Calculated properties

compound  symmetry  case  functional  remark  result
Nb2CN  P-3m1  -  rSCAN  -  cell volume per atom 10.9 Å3/atom
PdCrO4  Cmmm  spins up-up-down  r2SCAN meta-GGA  doubtful  cell volume per atom 10.0 Å3/atom
ZrTiIr4Cu2  P4/mmm  at 8 GPa  DFT (PBEsol)  -  mean density of states in a window of roughly ±0.4 eV centred on E_F 0.689 states/eV per atom
PbSnTe2  Amm2  -  GW (G0W0 from PBEsol)  -  calculated band gap 0.34 eV
Co4PtAl5  P4/mmm  (001) plane strained biaxially by +0.8%  optB88-vdW  -  mean density of states in a window of roughly ±0.2 eV centred on E_F 0.411 states/eV per atom
HfZr3Pb2As2  P3m1  -  DFT (PBEsol)  without LO-TO splitting  highest optical phonon frequency at Γ 270 cm^-1
MgZn2O3  P3m1  +1.2% axial strain in the [11-20] direction  r2SCAN meta-GGA  -  mean transverse normal strain -0.448 %
FePd6Sb  P4/mmm  -  PET-OMat-S (machine-learned potential)  -  min. optical phonon freq. at Γ (imag. as negative) 78.37 cm^-1
In4Cd3  R-3m  -  PET-OMat-S (machine-learned potential)  doubtful: it relaxed to a cell whose proportions differ from the given one's by over 8%  min. optical phonon freq. at Γ (imag. as negative) 29.84 cm^-1
nickel germanide (NiGe)  C2/m  -  DFT (PBEsol)  -  formation energy -0.25 eV per atom
URuGa  P-62m  +2.25% uniaxial strain along [0001]  AM05  -  mean density of states in a window of roughly ±0.2 eV centred on E_F 1.790 states/eV per atom; spin polarisation in the vicinity of the Fermi level 50.12 %; largest local spin magnetic moment μ_spin 1.392 μB
Ir2B3  P63/mmc  -  r2SCAN meta-GGA  -  mean density of states in a window of roughly ±0.2 eV centred on E_F 0.210 states/eV per atom
Sn3CdS4  Pm-3m  (001) plane strained biaxially by -2.4%  DFT-LDA  -  cell volume per atom 21.2 Å3/atom
SrNiSO6  P312  (0001) biaxial strain, ε_∥ = +1%, ε_⊥ = 0  HSE06 hybrid DFT  -  calculated minimum vertical band gap 3.014 eV; strain energy E_s 2.464 meV/atom; average of the two in-plane principal stresses (tension taken as positive) 3.881 GPa
Hf2Ta7C6  P1  -  OFR2  -  mean density of states in a window of roughly ±0.4 eV centred on E_F 0.279 states/eV per atom
Pd5Cu3  P4/mmm  keeping the Au5Cu3 lattice  r2SCAN meta-GGA  -  C33 106.8 GPa; C44 52.08 GPa; Poisson's ratio (Voigt–Reuss–Hill average) 0.331; v_L (polycrystal) 3.719 km s⁻¹; transverse wave speed c_T in a polycrystalline solid 1.867 km s⁻¹; Debye temperature from elastic wave velocities 251.1 K